Computed values

LiAg₂Sn in P4₂/mmc
functional: DFT (r2SCAN)
density: 7.729 g/cm3
mean distance to the closest neighbouring atom: 2.798 Å
a: 6.678 Å
c: 6.579 Å

2H-tungsten(IV) telluride
functional: DFT (LDA)
volume: 24.2 Å3/atom

PtNiGe₂ in Pmc2₁, +1.2% (001) biaxial strain
functional: PET-MAD-S 1.6 (machine-learned potential)
volume: 15.0 Å3/atom

HgAl₅ in P6̄m2
functional: DFT (r2SCAN)
E_form: 0.15 eV/atom